{"formula": "a-InGaZnO (In:Ga:Zn = 4:2:3)", "case": "O atom (bonded to 1 In, 1 Ga and 1 Zn; 3.31 Å from the defect) at an O vacancy (charge +2; the missing O was bonded to 1 In, 1 Ga and 2 Zn; nearest metals Zn at 2.3 Å, Zn at 2.3 Å, Ga at 2.9 Å, Ga at 3.2 Å and In at 3.7 Å)", "xc": "HSE06 on r²SCAN geometries", "remark": "such values missed their lab check; a learned potential made the glass; includes a lasting rearrangement of the glass", "NQCC C_Q for ¹⁷O [MHz]": 5.69}
{"formula": "In-Zn-O in the amorphous phase (In:Zn at. ratio 1:5)", "case": "O atom (bonded to 4 Zn at 1.90 to 2.02 Å), melt-quench model no. 2, without defects", "xc": "r²SCAN with semicore states", "remark": "such values missed their lab check; a learned potential made the glass", "NQCC C_Q for ¹⁷O [MHz]": 2.19}